Within r2SCAN+rVV10, a surface O atom (bonded to 3 Al; accepting an H bond from O; 2.9 Å below the adsorbate-free surface's top heavy atom) beside reacted MeSO3H (split into CH3O3S (on Al) and H (on O)) on Al2O3 (amorphous, 7.2 surface OH per nm²) (0.90 nm⁻² coverage) (remark: one small patch, and a learned potential made the glass; the surface is metastable, as it has a lower form; other products may be lower) is found to have a shortest O–Al bond length of 1.81 Å, a longest O–Al bond length of 1.90 Å and an accepted H-bond length (H···acceptor, O donor) of 1.58 Å.